r²SCAN+rVV10 on rescaled rev-vdW-DF2 geometries gives Mg in place of one Mo atom 2.3 Å below the Mo/Si-terminated tetragonal MoSi2(110) surface (remark: the same calculation in rev-vdW-DF2 missed its lab check on pure metals) a substitution energy (Mg taken from solid Mg, Mo returned to solid Mo) of 3.15 eV and a segregation energy (from the like site 4.6 Å deep, negative if this site is favored) of -0.32 eV.
RPBE on rescaled rev-vdW-DF2 geometries predicts that Ag substituting for one Mo atom at a depth of 3.0 Å in Mo(100) (remark: the same calculation in rev-vdW-DF2 missed its lab check on pure metals) has a substitution energy (Ag taken from solid Ag, Mo returned to solid Mo) of 1.98 eV and a segregation energy (from the like site 4.6 Å deep, negative if this site is favored) of -0.13 eV.
BEEF-vdW on rescaled rev-vdW-DF2 geometries predicts that a single Ru-for-Si substitution 2.8 Å deep in the Si/Ti-terminated C54-TiSi<sub>2</sub>(131) slab (Ru relaxes to an off-site position, axes chosen so that a < b < c) (remark: the same calculation in rev-vdW-DF2 missed its lab check on pure metals) has a substitution energy (Ru taken from solid Ru, Si returned to solid Si) of 0.82 eV and a segregation energy (from the like site 4.6 Å deep, negative if this site is favored) of -0.56 eV.
RPBE on r²SCAN geometries predicts that substitutional Y on the Zr site in amorphous ZrB<sub>2</sub> (avg. over sites) (remark: not checked against measurements; a learned potential made the glass) has a substitution energy (against bulk Y and bulk Zr) of 0.79 eV.
r²SCAN+rVV10 on rescaled rev-vdW-DF2 geometries gives Ni(100) (FM state) with Rh on one Ni site 5.2 Å deep (remark: the same calculation in rev-vdW-DF2 missed its lab check on pure metals) a substitution energy (Rh taken from solid Rh, Ni returned to ferromagnetic solid Ni) of 0.08 eV.
BEEF-vdW on rescaled rev-vdW-DF2 geometries predicts that Pt-for-N substitution at one site 4.3 Å below the TiN(100) surface (remark: the same calculation in rev-vdW-DF2 missed its lab check on pure metals) has a substitution energy (Pt taken from solid Pt, N returned to gaseous NH3 minus 3/2 H2) of 6.09 eV.
BEEF-vdW on rescaled rev-vdW-DF2 geometries predicts that a single Ta-for-Si substitution in the terminating Si plane of ZrSi<sub>2</sub>(021) (lattice constants c < a < b) (remark: the same calculation in rev-vdW-DF2 missed its lab check on pure metals) has a substitution energy (Ta taken from solid Ta, Si returned to solid Si) of 2.80 eV and a segregation energy (from the like site 5.6 Å deep, negative if this site is favored) of 0.89 eV.
RPBE on r²SCAN geometries gives substitutional Li on the Ti site in amorphous Ti<sub>38</sub>B<sub>25</sub>N<sub>37</sub> (avg. over sites) (remark: not checked against measurements; a learned potential made the glass) a substitution energy (against bulk Li and bulk Ti) of 1.08 eV.
RPBE on rescaled rev-vdW-DF2 geometries predicts that substitutional Nb at the Ni site 4.2 Å below the Al/Ni-terminated NiAl(110) surface (remark: the same calculation in rev-vdW-DF2 missed its lab check on pure metals) has a substitution energy (Nb taken from solid Nb, Ni returned to ferromagnetic solid Ni) of 2.12 eV.
r²SCAN+rVV10 on rescaled rev-vdW-DF2 geometries predicts that substitutional Rh at the Co site 3.8 Å below the Co/Si-terminated CoSi<sub>2</sub>(110) surface (remark: the same calculation in rev-vdW-DF2 missed its lab check on pure metals) has a substitution energy (Rh taken from solid Rh, Co returned to ferromagnetic solid Co) of -0.17 eV.
r²SCAN+rVV10 on rescaled rev-vdW-DF2 geometries gives the Rh_Mo defect 4.1 Å beneath the Si-terminated (110) surface of Mo<sub>3</sub>Si (remark: the same calculation in rev-vdW-DF2 missed its lab check on pure metals) a substitution energy (Rh taken from solid Rh, Mo returned to solid Mo) of 0.64 eV.
BEEF-vdW on rescaled rev-vdW-DF2 geometries predicts that Sb in place of one Ti atom 5.1 Å below the Si/Ti-terminated Ti5Si3(0001) surface (remark: the same calculation in rev-vdW-DF2 missed its lab check on pure metals) has a substitution energy (Sb taken from gaseous SbH3 minus 3/2 H2, Ti returned to solid Ti) of 1.29 eV.
BEEF-vdW on rescaled rev-vdW-DF2 geometries predicts that Ir-doped stepped Ru(10-15) (one dopant atom on the Ru site 2.3 Å below the surface) (remark: the same calculation in rev-vdW-DF2 missed its lab check on pure metals) has a substitution energy (Ir taken from solid Ir, Ru returned to solid Ru) of -0.09 eV and a segregation energy (from the like site 3.9 Å deep, negative if this site is favored) of 0.10 eV.
PBEsol on r²SCAN geometries gives substitutional Zr on the Ta site in amorphous Ru<sub>37</sub>Ta<sub>37</sub>N<sub>26</sub> (avg. over sites) (remark: not checked against measurements; a learned potential made the glass; only 2 sites gave a value) a substitution energy (against bulk Zr and bulk Ta) of -0.68 eV.
BEEF-vdW on rescaled rev-vdW-DF2 geometries gives platinum replacing one silicon atom in the outermost layer of the (210) surface of TiSi terminated by silicon and titanium (axis convention b < c < a) (remark: the same calculation in rev-vdW-DF2 missed its lab check on pure metals) a substitution energy (Pt taken from solid Pt, Si returned to solid Si) of 0.51 eV and a segregation energy (from the like site 5.0 Å deep, negative if this site is favored) of -0.15 eV.
RPBE on r²SCAN geometries predicts that substitutional Sn on the Ru site in amorphous Ru<sub>70</sub>Ta<sub>30</sub> (avg. over sites) (remark: not checked against measurements; a learned potential made the glass) has a substitution energy (against bulk Sn and bulk Ru) of 0.57 eV.